DFT results

Calculations on C₁₄H₁₁CdClN₄S in P1̄, No. 2 with r2SCAN+SOC yield an energy separation of the spin-split valence bands of 0.00 meV, a VB spin-splitting coefficient α of 0.00 eV Å, a spin splitting of the conduction band of 0.00 meV and a spin-splitting parameter α of the conduction band of 0.00 eV Å.
With r2SCAN+rVV10, we obtain for AgP₁₀ in P1̄, No. 2 a bulk modulus B of 25 GPa.
Calculations on the 99Ru Mössbauer spectrum of MgRuTeO6 in P42nm with r2SCAN yield a Ru isomer shift δ (vs. Ru metal) of -0.24 mm/s, a signed quadrupole coupling constant (QCC) of Ru of 1.39 mm/s, a Vzz(Ru) of 18.0 ×10²¹ V/m² and an electric field gradient asymmetry η at the ruthenium nucleus of 0.09.
With r2SCAN, we obtain for ScTiSnN in P3̄m1, No. 164 (remark: metallic, and in good metals electrons carry most of the heat) a κel at 300 K from the Wiedemann–Franz relation of 31 W m⁻¹ K⁻¹, a bulk-to-shear modulus ratio of 1.53, a vl of 6.42 km s⁻¹, a S-wave velocity VS of 3.79 km s⁻¹, an average sound velocity of 4.20 km s⁻¹, a Debye temperature TD of 500 K and a κph,min of 1.2 W m⁻¹ K⁻¹.
With r2SCAN, we obtain for titanium silicocarbide in P6₃/mmc, No. 194 an average Bader charge of Ti of 1.63 e, an average Bader charge of Si of -1.05 e and an average Bader charge of C of -1.92 e.
Calculations on molybdenum(IV) selenide in P6̄m2, No. 187 with r2SCAN+rVV10 shifted to the HSE06 gap yield a theoretical absorption onset relative to the band gap of 0.36 eV, a direct-transition absorption onset at α = 10 × 10⁴ cm⁻¹ of 1.96 eV, an α at 589 nm (direct transitions only) of 14 per μm and a photovoltaic efficiency limit of a 0.5 μm film from direct optical transitions of 19.9 %.
With r2SCAN+rVV10, we obtain for RbAm₂Cl₆ in P3̄1m, No. 162 a N(EF) including spin-orbit coupling of 1.54 per eV per atom.
Calculations on PdCu₃Zn₄ in P4/mmm, No. 123 with r2SCAN yield a nearest-neighbour Cu–Zn distance of 2.53 Å and a nearest-neighbour Pd–Zn distance of 2.59 Å.